Task: estimate the PBEsol + harmonic transition-state theory on rescaled r2SCAN geometries and vibrations result for F migration by the interstitial mechanism in Ti [P63/mmc] (in the fastest direction, nearly isotropic, under 1 bar each of HF and H2, as if the solution stayed dilute and no compound formed) (remark: not checked against measurements; beyond the dilute limit, so only a formal value).
Answer: log10 P (permeability in atoms/m/s, T = 100 °C) 10.1, log10 P (permeability in atoms/m/s, T = 400 °C) 13.9 and log10 P (permeability in atoms/m/s, T = 800 °C) 15.7

Task: estimate the r2SCAN+rVV10 + harmonic transition-state theory on rescaled r2SCAN geometries and vibrations result for O_i diffusion in cubic AlNi [Pm-3m] (p(H2O) = p(H2) = 1 bar, assuming a dilute solution and no compound formation) (remark: not checked against measurements; rough, as the barrier is comparable to kT).
Answer: log10 P (permeability in atoms/m/s, T = 100 °C) -3.0, log10 P (permeability in atoms/m/s, T = 400 °C) 7.3 and log10 P (permeability in atoms/m/s, T = 800 °C) 12.3

Q: What does r2SCAN+rVV10 + harmonic transition-state theory on rescaled r2SCAN geometries and vibrations give for Cl migration by the interstitial mechanism in PtAl2 [Fm-3m] (under 1 bar of Cl2, as if the solution stayed dilute and no compound formed) (remark: not checked against measurements; a lower, broken-up form of the interstitial isn't counted; an unconverged hop may be higher; the barrier differs much at the rougher settings that chose the path)?
A: The log10 P (permeability in atoms/m/s, T = 100 °C) is -16.3, the log10 P (permeability in atoms/m/s, T = 400 °C) is -0.9 and the log10 P (permeability in atoms/m/s, T = 800 °C) is 6.3.

Task: estimate the r2SCAN+rVV10 + harmonic transition-state theory on rescaled r2SCAN geometries and vibrations result for S_i diffusion in orthorhombic NiSi [Pnma] (S on the Ni site with that atom kicked out in the ground state, along the fastest diffusion direction, [010], at 1 bar S2, assuming a dilute solution and no compound formation) (remark: not checked against measurements; the small cell strains the saddle, raising its energy; the barrier within one plane is at rougher settings; one saddle of the network is mostly a move of host atoms, with an assumed prefactor; an unconverged hop may be higher; a lower path may have been missed).
Answer: log10 P (permeability in atoms/m/s, T = 100 °C) -40.9, log10 P (permeability in atoms/m/s, T = 400 °C) -15.2 and log10 P (permeability in atoms/m/s, T = 800 °C) -3.2

Q: What does RPBE + harmonic transition-state theory on rescaled r2SCAN geometries and vibrations give for O_i diffusion in cubic V [Im-3m] (p(H2O) = p(H2) = 1 bar, assuming a dilute solution and no compound formation) (remark: the same calculation in r2SCAN missed its lab check on diffusivities; run without spin, though r2SCAN would give the crystal moments; beyond the dilute limit, so only a formal value)?
A: The log10 P (permeability in atoms/m/s, T = 100 °C) is 27.4, the log10 P (permeability in atoms/m/s, T = 400 °C) is 24.3 and the log10 P (permeability in atoms/m/s, T = 800 °C) is 23.0.

Task: estimate the PBEsol + harmonic transition-state theory on rescaled r2SCAN geometries and vibrations result for O_i diffusion in orthorhombic Si2Ti [Cmcm] (along [001], the fastest diffusion direction, p(H2O) = p(H2) = 1 bar, assuming a dilute solution and no compound formation) (remark: not checked against measurements; reaching this path from the most stable site may cost more).
Answer: log10 P (permeability in atoms/m/s, T = 100 °C) -13.0, log10 P (permeability in atoms/m/s, T = 400 °C) 1.8 and log10 P (permeability in atoms/m/s, T = 800 °C) 8.8

Q: What does RPBE + harmonic transition-state theory on rescaled r2SCAN geometries and vibrations give for N_i diffusion in cubic W [Im-3m] (p(NH3) = p(H2) = 1 bar, assuming a dilute solution and no compound formation) (remark: the same calculation in r2SCAN missed its lab check on diffusivities)?
A: The log10 P (permeability in atoms/m/s, T = 100 °C) is -17.2, the log10 P (permeability in atoms/m/s, T = 400 °C) is 1.0 and the log10 P (permeability in atoms/m/s, T = 800 °C) is 9.7.

Task: estimate the r2SCAN + harmonic transition-state theory result for Cl migration by the interstitial mechanism in Ru2Al3 [I4/mmm] (in the fastest direction, within the (001) plane, under 1 bar each of HCl and H2, as if the solution stayed dilute and no compound formed) (remark: not checked against measurements; reaching this path from the most stable site may cost more).
Answer: log10 P (permeability in atoms/m/s, T = 100 °C) -77.4, log10 P (permeability in atoms/m/s, T = 400 °C) -35.5 and log10 P (permeability in atoms/m/s, T = 800 °C) -15.9

Q: What does PBEsol + harmonic transition-state theory on rescaled r2SCAN geometries and vibrations give for F_i diffusion in cubic CTa [Fm-3m] (at rest F takes a site of C and pushes that atom out, under 1 bar each of HF and H2, as if the solution stayed dilute and no compound formed) (remark: not checked against measurements; one saddle of the network is mostly a move of host atoms, with an assumed prefactor)?
A: The log10 P (permeability in atoms/m/s, T = 100 °C) is -76.3, the log10 P (permeability in atoms/m/s, T = 400 °C) is -34.5 and the log10 P (permeability in atoms/m/s, T = 800 °C) is -15.1.

Q: What does PBEsol + harmonic transition-state theory on rescaled r2SCAN geometries and vibrations give for N_i diffusion in tetragonal Al2Cu [I4/mcm] (fastest diffusion direction [001], 1 bar N2, dilute limit assumed, compound formation neglected) (remark: not checked against measurements; beyond the dilute limit, so only a formal value)?
A: The log10 P (permeability in atoms/m/s, T = 100 °C) is 14.4, the log10 P (permeability in atoms/m/s, T = 400 °C) is 16.0 and the log10 P (permeability in atoms/m/s, T = 800 °C) is 16.9.

Q: What does r2SCAN + harmonic transition-state theory give for O_i diffusion in cubic Ir [Fm-3m] (p(O2) = 1 bar, dilute-solution approximation, compound formation neglected) (remark: this method missed its lab check on diffusivities)?
A: The log10 P (permeability in atoms/m/s, T = 100 °C) is -46.8, the log10 P (permeability in atoms/m/s, T = 400 °C) is -18.0 and the log10 P (permeability in atoms/m/s, T = 800 °C) is -4.5.

Task: estimate the r2SCAN + harmonic transition-state theory result for F_i diffusion in cubic Al2Au [Fm-3m] (p(F2) = 1 bar, dilute-solution approximation, compound formation neglected) (remark: not checked against measurements; the barrier differs much at the rougher settings that chose the path; in at least one functional the barrier is too small to resolve; beyond the dilute limit, so only a formal value).
Answer: log10 P (permeability in atoms/m/s, T = 100 °C) 42.4, log10 P (permeability in atoms/m/s, T = 400 °C) 31.9 and log10 P (permeability in atoms/m/s, T = 800 °C) 27.1

Task: estimate the r2SCAN + harmonic transition-state theory result for F_i diffusion in cubic Pt [Fm-3m] (p(HF) = p(H2) = 1 bar, assuming a dilute solution and no compound formation) (remark: not checked against measurements; run without spin, though r2SCAN would give the crystal moments).
Answer: log10 P (permeability in atoms/m/s, T = 100 °C) -59.6, log10 P (permeability in atoms/m/s, T = 400 °C) -24.9 and log10 P (permeability in atoms/m/s, T = 800 °C) -8.7

Q: What does RPBE + harmonic transition-state theory on rescaled r2SCAN geometries and vibrations give for F_i diffusion in tetragonal Al3Ti [I4/mmm] (direction of maximum diffusivity, lying in (001), in 1 bar HF + 1 bar H2, extrapolated from the dilute limit ignoring compound formation) (remark: not checked against measurements)?
A: The log10 P (permeability in atoms/m/s, T = 100 °C) is -7.1, the log10 P (permeability in atoms/m/s, T = 400 °C) is 3.9 and the log10 P (permeability in atoms/m/s, T = 800 °C) is 9.1.

Task: estimate the r2SCAN + harmonic transition-state theory result for B_i diffusion in cubic AlNi3 [Pm-3m] (p(B2H6) = p(H2) = 1 bar, assuming a dilute solution and no compound formation) (remark: not checked against measurements; run without spin, though r2SCAN would give the crystal moments; beyond the dilute limit, so only a formal value).
Answer: log10 P (permeability in atoms/m/s, T = 100 °C) 6.6, log10 P (permeability in atoms/m/s, T = 400 °C) 16.1 and log10 P (permeability in atoms/m/s, T = 800 °C) 20.7

Q: What does RPBE + harmonic transition-state theory on rescaled r2SCAN geometries and vibrations give for O migration by the interstitial mechanism in Pd2Si [P-62m] (in the fastest direction, along [001], under 1 bar each of H2O and H2, as if the solution stayed dilute and no compound formed) (remark: not checked against measurements; one saddle of the network is mostly a move of host atoms, with an assumed prefactor; reaching this path from the most stable site may cost more)?
A: The log10 P (permeability in atoms/m/s, T = 100 °C) is -20.0, the log10 P (permeability in atoms/m/s, T = 400 °C) is -1.9 and the log10 P (permeability in atoms/m/s, T = 800 °C) is 6.7.